crystal  system  method  remark  initial-state O 1s core-level binding energy shift relative to the O average in the defect-free film [eV]  initial-state ΔBE(O 1s) vs. the same atom without the defect [eV]
low-density amorphous InGaZnO4 (5.24 g/cm³)  O atom (bonded to 4 In; 3.27 Å from the defect) at an O vacancy holding two H (charge +2; as one H on metal and a hydroxyl; the missing O was bonded to 2 In and 2 Zn; nearest metals In at 2.0 Å, In at 2.2 Å, Zn at 2.2 Å, Zn at 2.3 Å and Ga at 3.4 Å)  r²SCAN  not checked against measurements; a learned potential made the glass; without the cell's charged background, about 0.2 eV higher per unit of positive charge; with the core hole its sign may differ  -0.03  0.15